Simulation summary

HSE06 run on FeCu2Li3O6 in C2/m, no. 12 finished: calculated bandgap energy = 2.08 eV
r2SCAN+rVV10 run on LiHBrCl in Cm, no. 8 finished: hole band mass in a direction inclined at 6° to [100] = 0.98 m_e, effective mass of holes in the b direction = 2.4 m_e, mh at 6° to the (001) plane normal = 8.2 m_e
r²SCAN run on Zn3NiZr2 in P63/mmc, no. 194 finished: logarithmic volume derivative of the magnetic moment = 1.78, bulk modulus of elasticity = 123 GPa
r²SCAN run on Ga3PtLa3 in C2/m, no. 12 finished: heat of formation = -0.85 eV/atom